Computed values

Cu2FeAlO4 (R-3m) / r2SCAN+U / bulk modulus: 170 GPa
Co2Ni (Pnma) / DFT-PBEsol / bulk modulus: 241 GPa
B29P (P1), ISPIN = 1 / DFT-r2SCAN / bulk modulus: 197 GPa
Sr4SnRuO8 (P4/mmm) / DFT-r2SCAN / bulk modulus: 134 GPa
Nd5Co7BH9 (P4/nmm) / DFT-r2SCAN / bulk modulus: 93 GPa
Cs4SiTe4 (P-43n) / DFT-r2SCAN / bulk modulus: 13 GPa
Nb3GaGe (Pmc21) / DFT-r2SCAN / bulk modulus: 184 GPa
BaCo3(P2O7)2 (P21/c) / r2SCAN+U / bulk modulus: 92 GPa
Hf3Fe2CuSn3 (P-62m) / DFT-r2SCAN / bulk modulus: 124 GPa
LiMnCoGe (F-43m) / DFT-r2SCAN / bulk modulus: 111 GPa
Y2Fe4AlSi3 (Amm2) / DFT-r2SCAN / bulk modulus: 109 GPa
Ti2Fe3Al (P63/mmc) / DFT-r2SCAN / bulk modulus: 140 GPa
Co7Pd2B (Cmcm) / DFT-r2SCAN / bulk modulus: 194 GPa
ordered CdCr2Te0.5S3.5 (R3m) / DFT-r2SCAN / bulk modulus: 82 GPa
CaY2H6 (Immm) / DFT-r2SCAN / bulk modulus: 70 GPa
CoGe2S4 (C2) / DFT-r2SCAN / bulk modulus: 35 GPa
MgZnBe4N4 (P2/m) / DFT-r2SCAN / bulk modulus: 205 GPa
Fe6WO12 (R-3) / DFT-r2SCAN / bulk modulus: 206 GPa
LiCo2Si (Fm-3m) / DFT-r2SCAN / bulk modulus: 193 GPa
MnFe4N5 (I-4m2) / DFT-r2SCAN / bulk modulus: 163 GPa
RbSrBi6 (Fm-3m) / r2SCAN+rVV10 / bulk modulus: 44 GPa
MoBe4C3 (P63/mmc) / DFT-r2SCAN / bulk modulus: 251 GPa
PaIr3B2 (P6/mmm) / DFT-PBEsol / bulk modulus: 298 GPa
AgGaS2 (P21/c) / DFT-r2SCAN / bulk modulus: 34 GPa; vs measured: AgGaS2 (I-42d): bulk modulus 66.8 GPa
CaLaTiNbO6 (Cc) / DFT-r2SCAN / bulk modulus: 177 GPa
La4NiTi2N7 (Immm) / DFT-r2SCAN / bulk modulus: 148 GPa
FeInTeO6 (P-421m) / DFT-r2SCAN / bulk modulus: 190 GPa
Ni2MnF6 (P42/mnm) / r2SCAN+U / bulk modulus: 114 GPa
Co2Te3 (C2/m) / r2SCAN+rVV10 / bulk modulus: 67 GPa
ScVRh2 (Fm-3m) / DFT-r2SCAN / bulk modulus: 169 GPa
CdNiO2 (R-3m) / r2SCAN+U / bulk modulus: 176 GPa
Nb33B6N14 (P321) / DFT-r2SCAN / bulk modulus: 264 GPa